Computed values

## a-InGaZnO₄ model prepared by cooling at 270 K/ps, O atom (bonded to 2 In and 1 Ga; 2.99 Å from the defect) at interstitial H (charge +1; as a hydroxyl; nearest metals Zn at 2.5 Å, Ga at 2.6 Å, In at 2.6 Å, Zn at 2.9 Å and In at 3.1 Å)
DFT-r2SCAN results
remark: such values missed their lab check; a learned potential made the glass
¹⁷O quadrupolar coupling constant C_Q: 5.49 MHz
electric-field-gradient (EFG) asymmetry η: 0.68

## breaking of the silicon-silicon bond in Si(OH)₃-SiH₃ (a molecular model of silicon) by liquid water, 6 further explicit waters, in pure water, associative path
PBE0-D3(BJ)/SMD//B3LYP-D4 results
remark: this method missed its lab check
ΔG‡(25 °C, largest rise from reactants or any earlier minimum): 83.8 kJ mol⁻¹
log10 of the pseudo-first-order Eyring rate constant per bond in s⁻¹ at 25 °C in pure water: -1.9

## gas-phase dissociative electron attachment e⁻ + SiEtF2 → SiF2 + C2H5⁻
PBE0-D3(BJ)//ωB97X-D3(BJ) results
remark: not checked against measurements
thermochemical threshold at 0 K: 2.13 eV

## gas-phase dissociation Ti(allyl)Cl3 → Ti(allyl)Cl2 + Cl
ωB97M-V//ωB97X-D3(BJ) results
remark: not checked against measurements
dissociation energy at 0 K: 3.34 eV

## interstitial water molecule (undissociated or as an OH pair) in a-Ga₂O₃, at a site beside a void where it rests at charge 0 as two hydroxyls, with O bonded to Ga at 1.89 Å, Ga at 1.92 Å, and O bonded to Ga at 1.93 Å, Ga at 2.14 Å
HISS results
remark: a learned potential made the glass; not checked against measurements, and a related check on crystals missed; one site in one model
energy of the hydroxyl pair with respect to the undissociated molecule: -1.04 eV

## (111)-oriented diamond with hydrogen termination (one H per topmost C), band of the bend of CH bonded to three C (mixed with the umbrella of CH3 bonded to Si; 7 modes per cell) at the reacting site after the step C-H* + SiMe3(NMe2) → C-SiMe3* + HNMe2, 0.9 nm² cell
rev-vdW-DF2 results
remark: not checked against measurements; the product may have lower forms
surface-normal component of the infrared intensity per cell: 11 km/mol

## pristine TiN(100) against an amorphous Al₂O₃ surface carrying 7.2 OH groups per nm², initial uptake of tricarbonyl(cycloheptatriene)molybdenum after the inhibitor (dimethylamino)trimethylsilane (100 Pa; a full layer wherever it stays), precursor at 10 Pa
transition-state theory on optB88-vdW//r2SCAN+rVV10 (no better than guessing on published processes) results
remark: r2SCAN+rVV10 missed its lab check on sticking probabilities; first steps on ideal surfaces, not a film's selectivity; one patch of a glass that a learned potential made; the slab has a lower form; this approach missed its lab check on selectivity
orders of magnitude in uptake-rate ratio, TiN(100) over Al₂O₃, at 150 °C: 23.0

## amorphous indium gallium zinc oxide with an atomic ratio of In:Ga:Zn = 2:1:3, O atom (bonded to 2 In and 2 Zn; 2.43 Å from the defect) at an O vacancy holding one H (charge -1; as H on metal; the missing O was bonded to 2 In and 2 Zn; nearest metals Zn at 1.9 Å, In at 1.9 Å, Zn at 2.3 Å, In at 2.6 Å and Zn at 3.7 Å)
HSE06 on r2SCAN geometries results
remark: such values missed their lab check; a learned potential made the glass; it may ionize in a larger cell; metals trap two of the electrons, and in HSE06 such forms are almost never as stable as charge +1
¹⁷O quadrupolar coupling constant C_Q: -1.52 MHz